With r2SCAN, we obtain for TiV2W (Fm-3m) a volume magnetization μ<sub>0M</sub> of 0.54 T and a spin polarization ratio at the Fermi level of -42 %. With r2SCAN, we obtain for Ti<sub>2</sub>NbSn (Ama2, no. 40) a volume magnetization μ<sub>0M</sub> of 0.25 T and a spin polarization ratio at the Fermi level of 20 %. Calculations on CuAu<sub>2</sub>F<sub>12</sub> (C2/c, no. 15) with r²SCAN+U yield a volume magnetization μ<sub>0M</sub> of 0.060 T. With r2SCAN, we obtain for Ti<sub>8</sub>CoAg<sub>3</sub> (P4/mmm, no. 123) a volume magnetization μ<sub>0M</sub> of 0.033 T and a spin polarization ratio at the Fermi level of 4 %. With r2SCAN, we obtain for Y<sub>8</sub>IrAg<sub>2</sub> (C2/m, no. 12) a volume magnetization μ<sub>0M</sub> of 0.036 T and a spin polarization ratio at the Fermi level of 15 %. Calculations on GdPdHg (P-62m, no. 189) with r2SCAN yield a volume magnetization μ<sub>0M</sub> of 1.33 T and a spin polarization ratio at the Fermi level of 13 %. Calculations on VFe<sub>2</sub> (I4/mmm, no. 139) with r2SCAN yield a volume magnetization μ<sub>0M</sub> of 1.07 T and a spin polarization ratio at the Fermi level of -6 %. Calculations on CsMnS<sub>3</sub> (P-1, no. 2) with r²SCAN+rVV10 yield a volume magnetization μ<sub>0M</sub> of 0.26 T and a spin polarization ratio at the Fermi level of 100 %. With r2SCAN, we obtain for ThCr2Si2-type KNi2Se2 (I4/mmm) a volume magnetization μ<sub>0M</sub> of 0.27 T and a spin polarization ratio at the Fermi level of -32 %. Calculations on BaF<sub>3</sub> (P2<sub>1</sub>/m, no. 11) with r2SCAN yield a volume magnetization μ<sub>0M</sub> of 0.19 T. Calculations on V<sub>3</sub>O<sub>5</sub>F (Pc, no. 7) with r²SCAN+U yield a volume magnetization μ<sub>0M</sub> of 0.51 T. Calculations on Ni<sub>5</sub>Rh<sub>2</sub>Pt<sub>5</sub> (C2/m, no. 12) with r2SCAN yield a volume magnetization μ<sub>0M</sub> of 0.62 T and a spin polarization ratio at the Fermi level of -49 %.